orthorhombic CsNaSb2 (space group C2221, orthorhombic)
functional: HSEsol
formation energy: -0.45 eV per atom

CsVCl2F (space group Cmcm)
functional: r²SCAN+rVV10
formation energy: -2.40 eV per atom

monoclinic LiMgMn2S4 (space group Pc, monoclinic)
functional: DFT (r2SCAN)
formation energy: -1.19 eV per atom

trigonal NaCu3S3 (space group P-31m, trigonal)
functional: DFT (r2SCAN)
formation energy: -0.51 eV per atom

rhombohedral Tl3YI6 (space group R3, rhombohedral)
functional: r²SCAN+rVV10
formation energy: -1.04 eV per atom

tetragonal RaSrSF2 (space group P4/nmm, tetragonal)
functional: r²SCAN+rVV10
formation energy: -3.40 eV per atom

Cs2CoSiO4 (space group I-4)
functional: DFT (r2SCAN)
formation energy: -2.14 eV per atom

cubic Eu6Sn2CF (space group Fm-3m, cubic)
functional: DFT (r2SCAN)
formation energy: -1.08 eV per atom